## NbGa3 contact to β-Ga2O3 (-201)
r²SCAN results
interface energy: 1.43 J/m²

## Bi contact to InAs (001)
r²SCAN results
interface energy: 0.56 J/m²

## ScB2 on GaN(000-1)
r²SCAN results
interface energy: 0.11 J/m²

## VRh3 on GaN(0001)
r²SCAN results
interface energy: 1.38 J/m²

## Y5Sn3 on 4H-SiC(0001)
r²SCAN results
interface energy: 1.78 J/m²

## TaB contact to H-terminated diamond (001)
r²SCAN results
interface energy: 3.39 J/m²

## HfSi2 contact to Si (001), with interfacial Sc
r²SCAN results
interface energy: 0.58 J/m²

## RhGa on Si(111)
r²SCAN results
interface energy: 0.40 J/m²